| Formula | Space group | Case | Functional | Result |
|---|---|---|---|---|
| monoclinic Ag₃Sc₂SnSe₆ | C2/m | - | r2SCAN | states at Fermi level with spin-orbit coupling 0.18 per eV per atom |
| tetragonal Cs₂CeSe₂Cl₂ | I4/mmm | - | r²SCAN+rVV10 | distance to the next valence band 1.22 eV |
| tetragonal Tb₆Al₃Si | I4/mcm | - | r2SCAN | electrons per atom (filled shells, Tb 5d) 2.1; band centre from the Fermi level (filled shells, Tb 5d) -1.58 eV; electrons per atom (filled shells, Al 3p) 2.4; band centre from the Fermi level (filled shells, Al 3p) -1.46 eV; electrons per atom (filled shells, Si 3p) 3.1; band centre from the Fermi level (filled shells, Si 3p) -2.04 eV |
| MgZr2Al2 | P4/mbm | - | r2SCAN | interband ε2 (3 eV) 9.7; interband ε2 (5 eV) 11 |
| C14H15NO5 | P1 | - | r²SCAN+rVV10 | mean Bader basin volume (C) 8.8 Å³; mean Bader basin volume (H) 5.4 Å³; mean Bader basin volume (O) 16.7 Å³; mean Bader basin volume (N) 10.1 Å³ |
| Y6Mg23Bi | Fm-3m | - | r2SCAN | bulk modulus 44 GPa |
| alpha-ThCl₄ | - | - | r²SCAN+rVV10 | bulk over shear modulus 2.42; longitudinal sound speed 3.22 km/s; transverse sound speed 1.66 km/s; mean sound speed 1.86 km/s; Debye temperature 186 K; minimum lattice thermal conductivity 0.41 W/(m K) |
| monoclinic Li₂CaHfSe₄ | P2/m | - | r2SCAN | distance to the next valence band 0.00 eV |
| Y3Si3O10F | P21/c | - | r2SCAN | mean electron effective mass 0.69 electron masses |
| monoclinic Ga(SO₄)(OH) | C2/c | - | r2SCAN | mean electron effective mass 0.47 electron masses |
| Au4InBiSb2 | I4/mmm | - | r2SCAN | formation energy -0.06 eV per atom |
| monoclinic NiIBr₄ | C2/c | - | HSE06 | sizes of the largest moments within atomic spheres (Ni) 1.55 μB; sizes of the largest moments within atomic spheres (I) 0.25 μB |
| orthorhombic GdRu₂B₂ | Fddd | 99Ru Mössbauer effect | r2SCAN | isomer shift against Ru metal (Ru) 0.02 mm/s; quadrupole coupling (Ru) 0.87 mm/s; field gradient Vzz (Ru) 11.3 ×10²¹ V/m²; field gradient's asymmetry (Ru) 0.67 |
| tetragonal SrNbIr | P4/nmm | - | r2SCAN | absorption of a small sphere in water (400 to 700 nm) 14 μm²/μm³; absorption of a small sphere in water (700 to 1350 nm) 8.3 μm²/μm³ |
| orthorhombic CaAl₂Te₄ | Cccm | - | r²SCAN+rVV10 | electron density of states mass 0.31 m_e; effective density of conduction states at 300 K 4.4e+18 per cm³; distance to the next conduction band 0.78 eV; hole mass 0.55 m_e; hole density of states mass 1.1 m_e; effective density of valence states at 300 K 2.8e+19 per cm³ |
| orthorhombic MgWB₄ | Immm | - | r2SCAN | electrons per atom (filled shells, W 5d) 4.9; band centre from the Fermi level (filled shells, W 5d) -4.10 eV; electrons per atom (filled shells, B 2p) 2.7; band centre from the Fermi level (filled shells, B 2p) -5.59 eV |
| PdRh3Se8 | C2/m | - | r²SCAN+rVV10 | formation energy -0.43 eV per atom |
| monoclinic Cs₄CoCl₆ | Cc | - | r²SCAN+U+rVV10 | field gradient Vzz (Co) 1.06 ×10²¹ V/m²; field gradient's asymmetry (Co) 0.30; quadrupole coupling size (Co) 10.8 MHz; highest NQR line (Co) 2.29 MHz |
| tetragonal LiEuUF₈ | I4̄ | - | r²SCAN+U | nearest neighbours (Li–F) 1.91 Å; nearest neighbours (U–F) 2.25 Å; nearest neighbours (Eu–F) 2.29 Å |
| monoclinic PdZn | C2/m | - | r2SCAN | quadrupole coupling size (Zn) 8.13 MHz; highest NQR line (Zn) 2.43 MHz |
| Zr6O2N | Pnnm | - | r2SCAN | unscreened plasma energy of free electrons 2.55 eV; least unscreened plasma energy over polarisations 2.17 eV; lowest plasmon 16.35 eV; sunlight absorbed by an opaque piece 50 %; daylight through a 10 nm film 27 %; width of hyperbolic range 0.00 eV |
| YbBiGeO5 | Pbca | - | r²SCAN shifted to the HSE06 gap | onset of direct absorption at 1 per μm 4.41 eV; calculated onset above band gap 0.00 eV; onset of direct absorption at 10 per μm 7.63 eV; direct absorption at 589 nm 0.00 per μm; efficiency of an ideal solar cell 0.5 μm thick by direct absorption 0.0 % |
| monoclinic Rb₆BrCl₅ | C2/m | - | r²SCAN+rVV10 | electron mass (at 13° from the normal to the ab plane) 0.43 m_e; electron mass (across that direction) 0.42 m_e |
| UNb2O7 | Cmcm | - | r²SCAN+U | states at the Fermi level 0.023 per eV per atom |
| tetragonal Zr₂CuIn | P4/mmm | - | r2SCAN | formation energy -0.26 eV per atom |
| C16H4N2S2F6 | P-1 | - | r²SCAN+rVV10 | electrons per atom (filled shells, S 3p) 3.8; band centre from the valence band top (filled shells, S 3p) -3.83 eV; electrons per atom (filled shells, F 2p) 5.2; band centre from the valence band top (filled shells, F 2p) -6.73 eV |
| Ba2Pd2Si | Fdd2 | - | r2SCAN | electrons per atom (filled shells, Ba 5p) 6.0; band centre from the Fermi level (filled shells, Ba 5p) -14.31 eV; electrons per atom (filled shells, Pd 4d) 9.5; band centre from the Fermi level (filled shells, Pd 4d) -3.30 eV; electrons per atom (filled shells, Si 3p) 3.6; band centre from the Fermi level (filled shells, Si 3p) -2.48 eV |
| MgCo3O(PO4)3 | P-1 | - | HSE06 | calculated least direct gap 2.34 eV |
| tetragonal InSn₂I₅ | I4/mcm | - | r²SCAN+rVV10 | electrons per atom (filled shells, I 5p) 5.2; band centre from the valence band top (filled shells, I 5p) -1.83 eV |
| Nb2Mn4Al3C3 | C2/c | - | r2SCAN | formation energy -0.34 eV per atom |
| tetragonal TiW | I4/mmm | - | r2SCAN | nearest neighbours (Ti–W) 2.70 Å; nearest neighbours (W–W) 2.73 Å |
| K2PbF4 | Pbam | - | r2SCAN | mean Bader basin volume (K) 19.3 Å³; mean Bader basin volume (Pb) 22.4 Å³; mean Bader basin volume (F) 17.3 Å³ |